First-principles data

Calculations on Rb2LiHgF6 in Fm-3m with r²SCAN yield a highest magnetic moment on any atom of 0.29 μ_B, a net magnetization of 0.08 T, an absolute value of the spin polarization at EF of 100 % and an energy gain of the FM state over the most stable alternative spin configuration of 17 meV per magnetic atom. With r²SCAN, we obtain for Ti6InSb in Pm-3 a highest magnetic moment on any atom of 0.82 μ_B, a net magnetization of 0.56 T, an absolute value of the spin polarization at EF of 4 % and an energy gain of the FM state over the most stable alternative spin configuration of 10 meV per magnetic atom.